First-principles data

compound	space group	theory	result
LaYSb2	R-3m	r2SCAN+rVV10	interband ε2 (0.5 eV) 0.65; interband ε2 (0.75 eV) 6.1; interband ε2 (1 eV) 12; interband ε2 (1.25 eV) 14; interband ε2 (1.5 eV) 12; interband ε2 (2 eV) 11
Ba2AgSn	Fm-3m	r²SCAN	interband ε2 (3 eV) 6.9; interband ε2 (5 eV) 4.6
La2Au3Ga4Al	P-4m2	r²SCAN	interband ε2 (3 eV) 13; interband ε2 (5 eV) 7.5
Ba2LaIn3	Cmmm	r²SCAN	interband ε2 (0.5 eV) 71; interband ε2 (0.75 eV) 34; interband ε2 (1 eV) 24; interband ε2 (1.25 eV) 27; interband ε2 (1.5 eV) 28; interband ε2 (2 eV) 19
Ru5CuAl6	Immm	r²SCAN	interband ε2 (0.5 eV) 96; interband ε2 (0.75 eV) 38; interband ε2 (1 eV) 20; interband ε2 (1.25 eV) 14; interband ε2 (1.5 eV) 12; interband ε2 (2 eV) 13
Y3AsSe2	P-3m1	r²SCAN	interband ε2 (3 eV) 3.6; interband ε2 (5 eV) 7.3
Ti3Rh	Immm	r²SCAN	interband ε2 (3 eV) 15; interband ε2 (5 eV) 11
Mg8Rh2Ag	C2/m	r²SCAN	interband ε2 (3 eV) 10; interband ε2 (5 eV) 3.6
Sc5NiPd4	P4/mmm	r²SCAN	interband ε2 (3 eV) 5.9; interband ε2 (5 eV) 14
La4As2PS	P2/m	r2SCAN+rVV10	interband ε2 (3 eV) 6.8; interband ε2 (5 eV) 7.5
Nb2WSi6	C222	r²SCAN	interband ε2 (0.5 eV) 44; interband ε2 (0.75 eV) 21; interband ε2 (1 eV) 12; interband ε2 (1.25 eV) 6.4; interband ε2 (1.5 eV) 10; interband ε2 (2 eV) 21
Mn4Fe2Ga3	P-3m1	r²SCAN	interband ε2 (3 eV) 12; interband ε2 (5 eV) 8.0
Y4NiAu3	Pmm2	r²SCAN	interband ε2 (0.5 eV) 74; interband ε2 (0.75 eV) 58; interband ε2 (1 eV) 37; interband ε2 (1.25 eV) 27; interband ε2 (1.5 eV) 20; interband ε2 (2 eV) 14
SrPtSb2	P21/m	r2SCAN+rVV10	interband ε2 (3 eV) 9.7; interband ε2 (5 eV) 7.5
ZrCuAuIn	F-43m	r²SCAN	interband ε2 (0.5 eV) 1.4; interband ε2 (0.75 eV) 13; interband ε2 (1 eV) 13; interband ε2 (1.25 eV) 17; interband ε2 (1.5 eV) 21; interband ε2 (2 eV) 15
Ca3Pd2In3Ge	P-62m	r²SCAN	interband ε2 (3 eV) 12; interband ε2 (5 eV) 4.3
Sr2Pt3Zn4Ga	P-4m2	r²SCAN	interband ε2 (3 eV) 9.0; interband ε2 (5 eV) 4.4
Ca2Au4Zn3Ge	P-4m2	r²SCAN	interband ε2 (3 eV) 4.5; interband ε2 (5 eV) 5.5
Sr2Au3Sn	Pmm2	r²SCAN	interband ε2 (0.5 eV) 22; interband ε2 (0.75 eV) 23; interband ε2 (1 eV) 27; interband ε2 (1.25 eV) 25; interband ε2 (1.5 eV) 18; interband ε2 (2 eV) 11
ordered SrMg0.5Zn1.5Ga2	P-4m2	r²SCAN	interband ε2 (0.5 eV) 42; interband ε2 (0.75 eV) 28; interband ε2 (1 eV) 18; interband ε2 (1.25 eV) 18; interband ε2 (1.5 eV) 20; interband ε2 (2 eV) 12
SrMg3Pd	Pm-3m	r²SCAN	interband ε2 (0.5 eV) 19; interband ε2 (0.75 eV) 7.1; interband ε2 (1 eV) 17; interband ε2 (1.25 eV) 13; interband ε2 (1.5 eV) 11; interband ε2 (2 eV) 14
La2Ag12Al5	R-3m	r²SCAN	interband ε2 (0.5 eV) 113; interband ε2 (0.75 eV) 77; interband ε2 (1 eV) 42; interband ε2 (1.25 eV) 27; interband ε2 (1.5 eV) 19; interband ε2 (2 eV) 14
SrLa2Ni2	P4/mbm	r²SCAN	interband ε2 (0.5 eV) 69; interband ε2 (0.75 eV) 43; interband ε2 (1 eV) 30; interband ε2 (1.25 eV) 31; interband ε2 (1.5 eV) 23; interband ε2 (2 eV) 20
CaPdZn2Si	Imm2	r²SCAN	interband ε2 (3 eV) 6.8; interband ε2 (5 eV) 6.7